When the reaction O-H* + Ru(EtCp)2 → O-Ru(EtCp)* + EtCpH (Ru(EtCp)2 = bis(ethylcyclopentadienyl)ruthenium) at a full inhibitor layer of acetic acid (bound by AcOH + OH* → C2H3O2* + H2O; 3.4 per nm²) on a-SiO2 with an OH site density of 4.1 sites/nm² (1.45 nm² supercell) is calculated with r2SCAN+rVV10 (remark: one patch of a glass that a learned potential made; the slab has a lower form), the Bader charge of the reacting O atom at the transition state is -1.49 e, the Bader charge of the reacting H atom at the transition state is 0.44 e, the Bader charge of the reacting Ru atom at the transition state is 0.80 e and the Bader charge of the reacting C atom at the transition state is -0.18 e.